First-principles data

Compound & Symmetry & System & Theory & Result \\
\hline
NiIn2O4 & Fd-3m & FM state & r2SCAN & density of states within about 0.4 eV of the Fermi level 0.455 states/eV per atom; spin polarisation near the Fermi level -99.09 %; largest spin moment on one atom 1.650 μB \\
Li2CdSiS2Se2 & Cc & +1.5% isotropic strain within the (001) plane & HSE12 & theoretical smallest direct gap 3.235 eV \\
Y2Co3RuGe4 & P-4m2 & - & SCAN & theoretical band gap 0.00 eV \\
CoAuAgSn2 & P3m1 & treated as non-magnetic & PBEsol & volume 18.6 Å³ per atom \\